CdCuO2 (P2/c, #13)
functional: hybrid DFT (HSE06)
calculated smallest direct gap: 1.35 eV
calculated density: 7.37 g/cm^3
signed distance to the hull of all other phases (positive above): 26 meV atom⁻¹

InGaSb4 (Cmc21)
functional: r2SCAN+rVV10
calculated smallest direct gap: 0.83 eV